First-principles data

We ran PBEsol ΔSCF on r2SCAN+rVV10 geometries on a Cl atom (bonded to Ta; Cl-Ta 2.31 Å) of intact adsorbed TaCl5 on clean (001) face of HfO₂ in the monoclinic phase (adsorption density 0.95 nm⁻²) (remark: not checked against measurements; the surface is metastable, as it has a lower form; at best metastable, as a reacted form is lower) and found that its Cl 2p3/2 core-electron binding-energy shift relative to molecular TaCl₅ in the gas phase, Cl bound to Ta, mean over 5 atoms is -1.47 eV.
When a substitutional Rh impurity at the B site (RhB) in cubic boron nitride (space group F-43m) (under the most favourable growth conditions for the dopant, Δμ_Rh = 0 eV and Δμ_B = -1.6 eV relative to the elemental phases) is calculated with r2SCAN with HSE06 band edges (remark: not converged with the cell's size; an unsure finite-size correction; not checked against measurements), the formation energy E_f of the defect with charge +2 for a Fermi level at the top of the valence band is 5.72 eV and the formation energy E_f of the defect with charge -3 for a Fermi level at the top of the valence band is 25.61 eV.
We ran PBEsol on r2SCAN geometries on Al-for-Ti substitution in amorphous TiSi (mean across local environments, one per site) (remark: not checked against measurements; a learned potential made the glass; only 2 sites gave a value; sites were chosen for an easy hop of the host's atom) and found that its activation energy of the vacancy hop relative to that of Ti itself (difference in barriers minus vacancy binding) is -0.51 eV.
We ran rev-vdW-DF2 on the reaction SiH3N(CH3)2* → SiH2N(CH3)2* + H* on Ni/Si-terminated NiSi(111) precovered with 1.9 Me-amd per nm² (1.54 nm² cell, Me-amd: N,N'-dimethylacetamidinate) (remark: this method missed its lab check on clean surfaces' barriers; the layer rearranges into a higher form than its reference, and a lower one may exist; the search may have missed a lower arrangement of the layer) and found that its E_TS − E(gas-phase reactant) is -0.64 eV.
When an O vacancy near the interface of amorphous SiO2 on monolayer MoS2 (4.5 Å into the amorphous SiO2 from interface 1, total charge 0, reaction: Si-Si + H2 → Si-H + H-Si) is calculated with RPBE (remark: one path at one site in one model; may include a change elsewhere in the stack; not checked against measurements), the forward barrier height is 2.81 eV, the back-reaction barrier, E_b,rev is 2.81 eV and the total-energy change from initial to final state is -0.01 eV.
When the band of the rock of CH3 bonded to Si (mixed with the antisymmetric Si-C stretch of CH3 bonded to Si; the 2nd highest in wavenumber of 3 such; 2 modes per cell) at the reacting site before the step O-SiMe3* + SiH2(NEt2)2 → O-SiH2(NEt2)* + SiMe3(NEt2) (earlier: SiMe3(NMe2) binds at O-H and loses NMe2 as HNMe2) on SiO₂(101) (α-cristobalite, 4.9 single silanols/nm²) (supercell cross-section 1.6 nm²) is calculated with PBEsol (remark: not checked against measurements), the integrated IR absorption intensity per cell, polarised along the surface normal is 0.1 km/mol.
When an O atom (bonded to 2 Ga and 1 Zn; 3.52 Å from the defect) at an O vacancy (charge +2; the missing O was bonded to 1 In and 3 Ga; nearest metals In at 2.0 Å, Ga at 2.3 Å, Ga at 2.3 Å, Ga at 2.6 Å and Ga at 3.4 Å) in amorphous indium gallium zinc oxide with an atomic ratio of In:Ga:Zn = 1:2:1 is calculated with r²SCAN (remark: such values missed their lab check; a learned potential made the glass; includes a lasting rearrangement of the glass), the C_Q(¹⁷O) is 5.39 MHz and the η_Q is 0.68.
We ran PBEsol on rescaled r2SCAN geometries on one Ar atom captured by the Ni monovacancy in cubic trinickel silicide (space group Pm-3m) (remark: not checked against measurements; the lowest interstitial has a host atom off its site, which may take a high barrier to reach; in the undisturbed crystal it would dissolve less, bind to vacancies more strongly and perhaps move faster; the small cell strains the interstitial, raising its energy) and found that its base-10 logarithm of the number of vacancies per host atom needed to bind half of the argon atoms at 100 °C is -64.3, its base-10 logarithm of the number of vacancies per host atom needed to bind half of the argon atoms at 400 °C is -35.3 and its base-10 logarithm of the number of vacancies per host atom needed to bind half of the argon atoms at 800 °C is -21.9.
When an O atom (bonded to 4 Zn; 3.18 Å from the defect) at an O vacancy (charge 0; the missing O was bonded to 1 Ga and 2 Zn; nearest metals Zn at 1.6 Å, Zn at 1.6 Å, Ga at 2.4 Å, Zn at 2.7 Å and Zn at 2.8 Å) in amorphous Ga-Zn mixed oxide with a molar Ga-to-Zn ratio of 1:5 is calculated with HSE06 on r2SCAN geometries (remark: such values missed their lab check; a learned potential made the glass; the sign means little, as η is near 1), the C_Q(¹⁷O) is 2.51 MHz.
When a substitutional O impurity at the C site complexed with a substitutional Ti impurity at the Si site (OC–TiSi) in 4H-carborundum (space group P6₃mc) (4H polytype, charge +1, spin 1/2, on the hexagonal site of C and the quasi-cubic site of Si, about Cs symmetry, nucleus: C with 3 Si at 1.85 to 1.86 Å and 1 Ti at 2.14 Å, 2.14 Å from the atom with the most spin) is calculated with PBEsol on HSE06 geometries, the carbon-13 contact hyperfine coupling is -13.4 MHz, the axial component b of the carbon-13 hyperfine tensor (A∥ = a + 2b) is -0.85 MHz and the integrated spin magnetization in the atom's Voronoi volume is 0.017 electrons.
We ran BEEF-vdW on rev-vdW-DF2 geometries on an ordered monolayer of the silanetriol C11H27NO3Si (O-H* + R-Si(OH)3 → O-Si(OH)2R* + H2O, R = 11-aminoundecyl) on β-Si₃N₄(0001) surface bearing 6.0 OH and 6.0 NH per square nanometer (2-molecule cell, 4 molecules/nm²) (remark: not checked against measurements; the silanes aren't cross-linked; the uncoated surface has a lower, rebuilt form) and found that its ΔE_rxn per molecule (vs uncoated surface + gas, negative if favourable) is -0.81 eV.
When MgF2 (space group P42/mnm) (rutile-type structure, in tension along [001], other stresses relaxed) is calculated with HSE06 on r2SCAN geometries (remark: the same calculation in r2SCAN missed its lab check; in r2SCAN an instability sets in before the peak), the tensile σ_ideal (estimated at r2SCAN ε_peak) is 22.9 GPa.